DFT results

formula & space group & theory & density by the RPA [g/cm³] & measured \\
\hline
As1 Cu1 Si1 Zr1 & P4/nmm, tetragonal & derived from the RPA on the volume (on r²SCAN's orbitals) & 6.62 & - \\
Ca1 Ge2 Rh2 & I4/mmm, tetragonal & derived from the RPA on the volume (on r²SCAN's orbitals) & 7.34 & - \\
AgHg2AlTe4 & I-4 & derived from the RPA on the volume (on r²SCAN's orbitals) & 6.69 & - \\
TiNiH3 & Cmcm & derived from the RPA on the volume (on r²SCAN's orbitals) & 5.19 & - \\
Ti4GeSi7 & I212121 & derived from the RPA on the volume (on r²SCAN's orbitals) & 4.442 & - \\
B3 In1 O9 Sr3 & R$\bar{3}$, rhombohedral & derived from the RPA on the volume (on r²SCAN's orbitals) & 4.69 & - \\
Ba2 O7 Si2 Zn1 & C2/c, monoclinic & derived from the RPA on the volume (on r²SCAN's orbitals) & 4.71 & Ba2 O7 Si2 Zn1 (C2/c): density = 4.75 g/cm³ (Eu-doped) \\
Cs2 Ge1 Se3 & C2/m, monoclinic & derived from the RPA on the volume (on r²SCAN's orbitals) & 4.30 & Cs2 Ge1 Se3 (monoclinic): density = 4.248 g/cm³ (calculated from X-ray cell) \\
wolframite-type MgWO4 & P2/c & derived from the RPA on the volume (on r²SCAN's orbitals) & 6.91 & density = 6.89 g/cm³ \\
H3 Hf1 Ni1 & Cmcm, orthorhombic & derived from the RPA on the volume (on r²SCAN's orbitals) & 10.43 & - \\
γ-pentaniobium trisilicide & - & derived from the RPA on the volume (on r²SCAN's orbitals) & 7.04 & density = 7.05 g/cm³ (hexagonal, stabilized by carbon, nitrogen and boron) \\
β-CsBiS$_2$ & - & derived from the RPA on the volume (on r²SCAN's orbitals) & 5.09 & - \\
magnesium carbodiimide (MgCN$_2$) & R$\bar{3}$m, rhombohedral & derived from the RPA on the volume (on r²SCAN's orbitals) & 2.46 & - \\
TaNiH3 & Cmcm & derived from the RPA on the volume (on r²SCAN's orbitals) & 11.37 & - \\
AgGaGeTe4 & I-4 & derived from the RPA on the volume (on r²SCAN's orbitals) & 5.88 & - \\
B3 Ba3 In1 O9 & R$\bar{3}$, rhombohedral & derived from the RPA on the volume (on r²SCAN's orbitals) & 5.31 & - \\
Ga1 In1 Mg1 Te4 & I$\bar{4}$, tetragonal & derived from the RPA on the volume (on r²SCAN's orbitals) & 5.14 & - \\
O8 Sr2 Ti3 & C2/m, monoclinic & derived from the RPA on the volume (on r²SCAN's orbitals) & 4.292 & - \\
Ag1 I1 In2 Te3 & P1, triclinic & derived from the RPA on the volume (on r²SCAN's orbitals) & 5.68 & - \\
Si1 Tc1 & P2$_1$3, cubic & derived from the RPA on the volume (on r²SCAN's orbitals) & 7.73 & density = 7.848 g/cm³ (X-ray) \\
alpha-silver antimony disulfide & C2/c, monoclinic & derived from the RPA on the volume (on r²SCAN's orbitals) & 5.18 & density = 5.2 g/cm³ (miargyrite) \\
Mg2PN3 & Cmc21 & derived from the RPA on the volume (on r²SCAN's orbitals) & 3.118 & - \\
Ca2 O8 Se3 & P$\bar{1}$, triclinic & derived from the RPA on the volume (on r²SCAN's orbitals) & 3.803 & - \\
Ag1 In1 Se1 Te1 & Cc, monoclinic & derived from the RPA on the volume (on r²SCAN's orbitals) & 5.85 & - \\